## La2Pd2O7 (Fd-3m, #227), lattice fixed to that of La2Ni2O7
HISS results
calculated band gap: 3.1 eV